Simulation summary

- clean W(110) compared with amorphous SiO2 with an OH density of 4.1 nm⁻², initial uptake of bis(cyclopentadienyl)cobalt with no inhibitor, P_prec = 10 Pa: transition-state theory on r2SCAN+rVV10 (no better than guessing on published processes) (remark: this method missed its lab check on sticking probabilities; first steps on ideal surfaces, not a film's selectivity; one patch of a glass that a learned potential made; the slab has a lower form; this approach missed its lab check on selectivity; uptake on W(110) may be too high) base-10 logarithm of the uptake rate on W(110) relative to SiO2 at 150 °C 5.8, base-10 logarithm of the uptake rate on W(110) relative to SiO2 at 250 °C 5.3, base-10 logarithm of the uptake rate on W(110) relative to SiO2 at 350 °C 5.2